Simulation summary

| Formula | Space group | System | Theory | Remark | log₁₀ ceq (dissolved N atoms per host atom, T = 100 °C) | log₁₀ ceq (dissolved N atoms per host atom, T = 400 °C) | log₁₀ ceq (dissolved N atoms per host atom, T = 800 °C) |
|---|---|---|---|---|---|---|---|
| Ta2C | P-3m1 | N in an interstitial position, under 1 bar each of NH3 and H2, if no compound forms | r²SCAN | not checked against measurements; beyond the dilute limit, so only a formal value | 7.4 | 4.4 | 3.2 |